Computed values

| Formula | System | Functional | Remark | lg of the substrate-to-substrate uptake rate ratio, Ru(0001) divided by Si3N4, T = 150 °C | lg of the substrate-to-substrate uptake rate ratio, Ru(0001) divided by Si3N4, T = 250 °C | lg of the substrate-to-substrate uptake rate ratio, Ru(0001) divided by Si3N4, T = 350 °C |
|---|---|---|---|---|---|---|
| bare Ru(0001) versus amorphous Si3N4 with surface densities of 4.3 nm⁻² NH2 and 4.3 nm⁻² NH | initial uptake of tricarbonyl(2,3-dimethylbutadiene)ruthenium after the inhibitor acetylacetone (enol) (100 Pa; a full layer wherever it stays), gas-phase precursor at a pressure of 10 Pa | transition-state theory on r2SCAN+rVV10 (no better than guessing on published processes) | this method missed its lab check on sticking probabilities; first steps on ideal surfaces, not a film's selectivity; one patch of a glass that a learned potential made; the slab has a lower form; this approach missed its lab check on selectivity; uptake on Ru(0001) may be too high | -2.0 | -2.1 | -2.2 |